Calculated properties

crystal	symmetry	functional	result
CsCl-type LiPd	-	r²SCAN	enthalpy of formation -0.39 eV per atom
CaZn₁₃	Fm-3c	r²SCAN	volume 15.5 A^3/atom